Simulation summary

ZnMnTi2O6 (R3); r2SCAN; largest site-resolved magnetic moment: 4.05 μB; saturation magnetic polarisation Js: 0.00 T; energy of the lowest non-ferromagnetic order relative to the ferromagnetic state: -5 meV per magnetic atom
intermetallic ThScSn (I4/mmm); r2SCAN (remark: the magnetic order is undecided); largest site-resolved magnetic moment: 0.36 μB; saturation magnetic polarisation Js: 0.00 T; magnitude of the spin polarisation P at the Fermi energy: 0.00 %; energy of the lowest non-ferromagnetic order relative to the ferromagnetic state: -3 meV per magnetic atom
FeCo5Ga2 (I4/mmm); r2SCAN+rVV10; largest site-resolved magnetic moment: 3.03 μB; saturation magnetic polarisation Js: 1.39 T; magnitude of the spin polarisation P at the Fermi energy: 19 %; energy of the lowest non-ferromagnetic order relative to the ferromagnetic state: 22 meV per magnetic atom
Pr2MgFeO6 (C2/m); r2SCAN (remark: 4f moments left out); largest site-resolved magnetic moment: 3.10 μB; saturation magnetic polarisation Js: 0.00 T; energy of the lowest non-ferromagnetic order relative to the ferromagnetic state: -12 meV per magnetic atom